Li + Li system (two neutral atoms in free space), lowest electronic state found, head-on collision, by centre-of-mass energy; scalar-relativistic Hartree-Fock (remark: not checked against measurements); minimum internuclear distance at a collision energy of 1000 eV 0.0861 angstrom
an isolated pair of neutral Na and Tc atoms, lowest electronic state found, head-on collision, by centre-of-mass energy; scalar-relativistic MP2 (remark: not checked against measurements); minimum internuclear distance at a collision energy of 10 eV 1.534 angstrom; minimum internuclear distance at a collision energy of 30 eV 1.253 angstrom; minimum internuclear distance at a collision energy of 100 eV 0.956 angstrom; minimum internuclear distance at a collision energy of 1000 eV 0.4907 angstrom; minimum internuclear distance at a collision energy of 3000 eV 0.322 angstrom
isolated Na⁰–Br⁰ atom pair, lowest electronic state found, head-on collision, by centre-of-mass energy; scalar-relativistic ωB97M-V (remark: not checked against measurements); minimum internuclear distance at a collision energy of 1 eV 1.750 angstrom; minimum internuclear distance at a collision energy of 3 eV 1.665 angstrom; minimum internuclear distance at a collision energy of 10 eV 1.473 angstrom; minimum internuclear distance at a collision energy of 30 eV 1.201 angstrom; minimum internuclear distance at a collision energy of 100 eV 0.902 angstrom; minimum internuclear distance at a collision energy of 300 eV 0.683 angstrom
isolated Sc⁰–Ni⁰ atom pair, lowest electronic state found, head-on collision, by centre-of-mass energy; scalar-relativistic CCSD(T) (remark: not checked against measurements); minimum internuclear distance at a collision energy of 1000 eV 0.511 angstrom; minimum internuclear distance at a collision energy of 3000 eV 0.3444 angstrom
isolated Zr⁰–Tc⁰ atom pair, lowest electronic state found, head-on collision, by centre-of-mass energy; scalar-relativistic LDA (remark: not checked against measurements); minimum internuclear distance at a collision energy of 1 eV 1.545 angstrom; minimum internuclear distance at a collision energy of 3 eV 1.516 angstrom; minimum internuclear distance at a collision energy of 10 eV 1.436 angstrom; minimum internuclear distance at a collision energy of 30 eV 1.305 angstrom; minimum internuclear distance at a collision energy of 100 eV 1.103 angstrom; minimum internuclear distance at a collision energy of 300 eV 0.899 angstrom
Ca + Ca system (two neutral atoms in free space), lowest electronic state found, head-on collision, by centre-of-mass energy; scalar-relativistic ωB97M-V (remark: not checked against measurements); minimum internuclear distance at a collision energy of 1 eV 3.008 angstrom; minimum internuclear distance at a collision energy of 3 eV 2.316 angstrom; minimum internuclear distance at a collision energy of 10 eV 1.698 angstrom; minimum internuclear distance at a collision energy of 30 eV 1.336 angstrom; minimum internuclear distance at a collision energy of 100 eV 0.979 angstrom; minimum internuclear distance at a collision energy of 300 eV 0.725 angstrom
isolated K⁰–Fe⁰ atom pair, lowest electronic state found, head-on collision, by centre-of-mass energy; scalar-relativistic ωB97M-V (remark: not checked against measurements); minimum internuclear distance at a collision energy of 1000 eV 0.4917 angstrom; minimum internuclear distance at a collision energy of 3000 eV 0.3289 angstrom
isolated Mg⁰–P⁰ atom pair, lowest electronic state found, head-on collision, by centre-of-mass energy; scalar-relativistic ωB97M-V (remark: not checked against measurements); minimum internuclear distance at a collision energy of 1000 eV 0.377 angstrom; minimum internuclear distance at a collision energy of 3000 eV 0.231 angstrom
isolated Mn⁰–I⁰ atom pair, lowest electronic state found, head-on collision, by centre-of-mass energy; scalar-relativistic MP2 (remark: not checked against measurements; less sure, as one determinant describes the pair poorly); minimum internuclear distance at a collision energy of 1 eV 1.987 angstrom; minimum internuclear distance at a collision energy of 3 eV 1.892 angstrom; minimum internuclear distance at a collision energy of 10 eV 1.670 angstrom
isolated Hg⁰–Bi⁰ atom pair, lowest electronic state found, head-on collision, by centre-of-mass energy; scalar-relativistic PBE0 (remark: not checked against measurements; lacks spin-orbit coupling, which matters here); minimum internuclear distance at a collision energy of 1 eV 2.434 angstrom; minimum internuclear distance at a collision energy of 3 eV 2.165 angstrom; minimum internuclear distance at a collision energy of 10 eV 1.885 angstrom; minimum internuclear distance at a collision energy of 30 eV 1.624 angstrom; minimum internuclear distance at a collision energy of 100 eV 1.339 angstrom
isolated K⁰–Ti⁰ atom pair, lowest electronic state found, head-on collision, by centre-of-mass energy; scalar-relativistic Hartree-Fock (remark: not checked against measurements); minimum internuclear distance at a collision energy of 3 eV 2.161 angstrom; minimum internuclear distance at a collision energy of 10 eV 1.669 angstrom; minimum internuclear distance at a collision energy of 30 eV 1.326 angstrom; minimum internuclear distance at a collision energy of 100 eV 0.971 angstrom; minimum internuclear distance at a collision energy of 300 eV 0.720 angstrom; minimum internuclear distance at a collision energy of 1000 eV 0.4805 angstrom
an isolated pair of neutral Zn and Tc atoms, lowest electronic state found, head-on collision, by centre-of-mass energy; scalar-relativistic MP2 (remark: not checked against measurements); minimum internuclear distance at a collision energy of 1 eV 2.078 angstrom; minimum internuclear distance at a collision energy of 3 eV 1.852 angstrom; minimum internuclear distance at a collision energy of 10 eV 1.593 angstrom; minimum internuclear distance at a collision energy of 30 eV 1.340 angstrom; minimum internuclear distance at a collision energy of 100 eV 1.063 angstrom; minimum internuclear distance at a collision energy of 300 eV 0.827 angstrom